* Co2GeSi (P21, #4), (100) slab, 4.5 Å thick layer: DFT-PBEsol surface energy γ 1.73 J m-2
* KF (Fm-3m), (110) surface, 15.0 Å film: DFT-PBEsol surface energy γ 0.42 J m-2